First-principles data

PBE gives HfOS (P4/nmm) a net magnetization of 0.00 μB/atom.